ruthenium deposition on Ru(10-15) via successive (η6-PhEt)Ru(η4-butadiene) and O3 thermal ALD half-cycles, doses: 10 Pa for 2 s then 100 Pa for 10 s, with 5 s purges, PhEt: ethylbenzene by a mean-field microkinetic model on r²SCAN+rVV10//rev-vdW-DF2 (worse than guessing on published processes) (remark: this model missed its lab check; every site acts as a step edge in the model; the precursor already loosens a ligand as it lands; the model has no sink for the precursor's carbon, so any that stays limits growth; saturation is unsure, as dense layers rebuild the surface; unlimited, CVD-like growth from an endless supply of gas, with solid C favoured) -> net Ru growth per cycle (300 °C) 820 atoms/nm²